crystal  space group  functional  result
GeHgRbSe3  C2/m  r²SCAN+rVV10  ⟨q_Bader⟩(Rb) 0.82 e; ⟨q_Bader⟩(Hg) 0.38 e; ⟨q_Bader⟩(Ge) 0.77 e; ⟨q_Bader⟩(Se) -0.66 e
ZrCuAl2 intermetallic  P4/mmm  DFT-r2SCAN  ⟨q_Bader⟩(Zr) 1.07 e; ⟨q_Bader⟩(Cu) -0.95 e; ⟨q_Bader⟩(Al) -0.06 e
Nb4WMn5  P4/mmm  DFT-r2SCAN  ⟨q_Bader⟩(Nb) 0.76 e; ⟨q_Bader⟩(W) 0.03 e; ⟨q_Bader⟩(Mn) -0.61 e
NiPt4Cu intermetallic  P4/mmm  DFT-r2SCAN  ⟨q_Bader⟩(Ni) 0.50 e; ⟨q_Bader⟩(Pt) -0.23 e; ⟨q_Bader⟩(Cu) 0.41 e
La4Co3RuO12 (lanthanum cobalt ruthenium oxide)  P-1  r²SCAN+U  ⟨q_Bader⟩(La) 2.16 e; ⟨q_Bader⟩(Co) 1.45 e; ⟨q_Bader⟩(Ru) 2.06 e; ⟨q_Bader⟩(O) -1.25 e
CuAu5Si (copper gold silicide)  P4/mmm  DFT-r2SCAN  ⟨q_Bader⟩(Cu) 0.42 e; ⟨q_Bader⟩(Au) -0.29 e; ⟨q_Bader⟩(Si) 1.04 e
Sr2Ni2ZrS5 (strontium nickel zirconium sulfide)  C2/m  DFT-r2SCAN  ⟨q_Bader⟩(Sr) 1.53 e; ⟨q_Bader⟩(Ni) 0.44 e; ⟨q_Bader⟩(Zr) 2.04 e; ⟨q_Bader⟩(S) -1.20 e
ScTiMo2C3 (scandium titanium molybdenum carbide)  Cm  DFT-r2SCAN  ⟨q_Bader⟩(Sc) 1.64 e; ⟨q_Bader⟩(Ti) 1.64 e; ⟨q_Bader⟩(Mo) 0.93 e; ⟨q_Bader⟩(C) -1.71 e
lithium hexafluoroarsenate (LiAsF6)  R-3  DFT-r2SCAN  ⟨q_Bader⟩(Li) 0.93 e; ⟨q_Bader⟩(As) 3.29 e; ⟨q_Bader⟩(F) -0.70 e
NaTiVO5 (sodium titanium vanadium oxide)  C2/c  DFT-r2SCAN  ⟨q_Bader⟩(Na) 0.90 e; ⟨q_Bader⟩(Ti) 2.39 e; ⟨q_Bader⟩(V) 2.28 e; ⟨q_Bader⟩(O) -1.11 e
Ag2US3 (silver uranium sulfide)  C2/m  DFT-r2SCAN  ⟨q_Bader⟩(Ag) 0.40 e; ⟨q_Bader⟩(U) 2.12 e; ⟨q_Bader⟩(S) -0.97 e
Ca5MgAg4 intermetallic  P4/mmm  DFT-r2SCAN  ⟨q_Bader⟩(Ca) 1.31 e; ⟨q_Bader⟩(Mg) -0.94 e; ⟨q_Bader⟩(Ag) -1.40 e
Li2SO4·H2O  P21  DFT-r2SCAN  ⟨q_Bader⟩(Li) 0.91 e; ⟨q_Bader⟩(H) 0.63 e; ⟨q_Bader⟩(S) 4.10 e; ⟨q_Bader⟩(O) -1.44 e
Ni12P5 (nickel phosphide)  I4/m  DFT-r2SCAN  ⟨q_Bader⟩(Ni) 0.17 e; ⟨q_Bader⟩(P) -0.40 e
Cs2NaTiF6  C2/m  r²SCAN+U  ⟨q_Bader⟩(Cs) 0.92 e; ⟨q_Bader⟩(Na) 0.90 e; ⟨q_Bader⟩(Ti) 2.18 e; ⟨q_Bader⟩(F) -0.82 e
La2AgAu2 intermetallic  P4/mbm  DFT-r2SCAN  ⟨q_Bader⟩(La) 1.55 e; ⟨q_Bader⟩(Ag) -0.56 e; ⟨q_Bader⟩(Au) -1.27 e
ScNiGa intermetallic  C2/m  DFT-r2SCAN  ⟨q_Bader⟩(Sc) 1.56 e; ⟨q_Bader⟩(Ni) -1.06 e; ⟨q_Bader⟩(Ga) -0.51 e
Au5Ge2 (gold germanide)  C2/c  DFT-r2SCAN  ⟨q_Bader⟩(Au) -0.24 e; ⟨q_Bader⟩(Ge) 0.59 e
MnScInBr6 (manganese scandium indium bromide)  P312  r²SCAN+U+rVV10  ⟨q_Bader⟩(Mn) 1.36 e; ⟨q_Bader⟩(Sc) 1.92 e; ⟨q_Bader⟩(In) 0.79 e; ⟨q_Bader⟩(Br) -0.68 e
Li5SSb  P4/mmm  DFT-r2SCAN  ⟨q_Bader⟩(Li) 0.87 e; ⟨q_Bader⟩(Sb) -2.51 e; ⟨q_Bader⟩(S) -1.83 e
Cs2PdBrCl3  Amm2  r²SCAN+rVV10  ⟨q_Bader⟩(Cs) 0.86 e; ⟨q_Bader⟩(Pd) 0.59 e; ⟨q_Bader⟩(Br) -0.51 e; ⟨q_Bader⟩(Cl) -0.60 e
SrCa4Pt2  P21/m  DFT-r2SCAN  ⟨q_Bader⟩(Sr) 1.16 e; ⟨q_Bader⟩(Ca) 1.09 e; ⟨q_Bader⟩(Pt) -2.76 e
Sc2InS  R-3m  DFT-r2SCAN  ⟨q_Bader⟩(Sc) 1.50 e; ⟨q_Bader⟩(In) -1.31 e; ⟨q_Bader⟩(S) -1.69 e
Pr3WO6(BO3)  P63  DFT-r2SCAN  ⟨q_Bader⟩(Pr) 2.30 e; ⟨q_Bader⟩(W) 3.10 e; ⟨q_Bader⟩(B) 2.39 e; ⟨q_Bader⟩(O) -1.38 e
SrMgRh  P-62m  DFT-r2SCAN  ⟨q_Bader⟩(Sr) 1.22 e; ⟨q_Bader⟩(Mg) 1.31 e; ⟨q_Bader⟩(Rh) -2.53 e
YZr3N4 (yttrium zirconium nitride)  Cmmm  DFT-r2SCAN  ⟨q_Bader⟩(Y) 1.81 e; ⟨q_Bader⟩(Zr) 2.02 e; ⟨q_Bader⟩(N) -1.97 e
La2Ge3 (lanthanum germanide)  Immm  DFT-r2SCAN  ⟨q_Bader⟩(La) 1.42 e; ⟨q_Bader⟩(Ge) -0.95 e
Ba2YPdO6  Fm-3m  DFT-r2SCAN  ⟨q_Bader⟩(Ba) 1.59 e; ⟨q_Bader⟩(Y) 2.17 e; ⟨q_Bader⟩(Pd) 1.66 e; ⟨q_Bader⟩(O) -1.17 e
IrPt3Sn4 intermetallic  P2/m  DFT-r2SCAN  ⟨q_Bader⟩(Ir) -0.95 e; ⟨q_Bader⟩(Pt) -0.92 e; ⟨q_Bader⟩(Sn) 0.92 e
CaMgGa4 intermetallic  P-6m2  DFT-r2SCAN  ⟨q_Bader⟩(Ca) 1.31 e; ⟨q_Bader⟩(Mg) 1.57 e; ⟨q_Bader⟩(Ga) -0.72 e
YNb2Co2  I4/mmm  DFT-r2SCAN  ⟨q_Bader⟩(Y) 1.61 e; ⟨q_Bader⟩(Nb) 0.61 e; ⟨q_Bader⟩(Co) -1.42 e
AgAuP4 (silver gold phosphide)  Cmmm  DFT-r2SCAN  ⟨q_Bader⟩(Ag) 0.24 e; ⟨q_Bader⟩(Au) -0.07 e; ⟨q_Bader⟩(P) -0.04 e